First-principles data

compound; symmetry; system; experiment; functional; ionization energy [eV]
Ba2BiNbO6(11-20) surface; R-3; -; -; DFT (r2SCAN); 5.65
GeI2; R-3m; (0001) surface; -; r²SCAN+rVV10; 5.98
AgCd2InS4; I-42m; (102) surface; -; r²SCAN+rVV10; 6.00
BaLa2O4(311) surface; Fd-3m; -; -; DFT (r2SCAN); 3.42
ZnSnAsP(010) surface; Cc; -; -; r²SCAN+rVV10; 5.22
2H-tin disulfide(0001) surface; -; -; SnS2 (P-3m1): ionisation energy 6.54 eV; r²SCAN+rVV10; 7.08
CaBi2Te4(0001) surface; R-3m; -; -; r²SCAN+rVV10; 5.76
alpha-Y2Si2O7; P-1; (100) surface; -; DFT (r2SCAN); 7.22
YbMg2Bi2(10-11) surface; P-3m1; -; -; DFT (r2SCAN); 3.04
Cd2ZnS3(100) surface; Imm2; -; -; r²SCAN+rVV10; 6.26
SrMgMn(PO4)2(01-1) surface; P-1; -; -; r²SCAN+U; 6.18
BiGaTeO6(0001) surface; P-31c; -; -; DFT (r2SCAN); 5.48
KAsO3; P212121; (001) surface; -; DFT (r2SCAN); 6.79
CsInS2; C2/c; (001) surface; -; DFT (r2SCAN); 5.38
K4TeO5(110) surface; I4; -; -; DFT (r2SCAN); 3.22
Y6IrO12(0001) surface; R-3; -; -; DFT (r2SCAN); 5.77